A surface Pd atom (bonded to H and 9 Pd; level with the adsorbate-free surface's top heavy atom; one of 3 alike) beside the adsorbed product of the step H2O → OH* + H* (H2O dissociates at a bond to H) on clean Pd(111) (coverage 0.95 × 10¹⁴ cm⁻²) was studied in RPBE ΔSCF on r2SCAN+rVV10 geometries (remark: the product may have lower forms), where its BE(Pd 3d5/2) relative to the Fermi edge with single-line experimental calibration equals 335.04 eV and its ΔBE(Pd 3d5/2) vs. the substrate peak equals -0.05 eV.

Y on La's site next to interstitial H in hexagonal La2O3 [P-3m1] (charge 0, spin 1/2, about Cs symmetry, nucleus: O with 4 La at 2.35 to 2.43 Å and 1 H at 2.48 Å, 2.48 Å from the atom with the most spin) was studied in PBEsol on HSE06 geometries (remark: this charge is never the stable one), where its isotropic hyperfine parameter a for ¹⁷O equals -7.22 MHz, its ¹⁷O dipolar hyperfine coupling T (A∥ = a_iso + 2T) equals -9.62 MHz, its ¹⁷O quadrupolar coupling constant CQ equals -0.39 MHz and its net spin within the atom's Voronoi cell equals 0.059 electrons.

isolated Se adatom on an unsupported 1T-ZrSe2 monolayer was studied in dielectric-dependent range-separated hybrid r2SCAN (remark: one charge is never the lowest in HSE06 (negative U); such values missed their lab check), where its (0/−) CTL above the VBM equals 1.57 eV and its (0/−) CTL below the CBM equals 0.25 eV.

Within r2SCAN on r2SCAN+rVV10 geometries, the reaction P-O + CH3OH → P-OCH3 + H-O of one molecule with one P-O bond in BPSG (Si28B6P4O75 model, Si:B:P = 14:3:2) (mean value for 3 representative bonds) (remark: the same calculation in r2SCAN+rVV10 missed its lab check on reaction energies; the glass is a bond-switching model) is found to have a product-state energy with the free molecule plus empty glass as the zero of energy (negative = more stable) of 0.37 eV.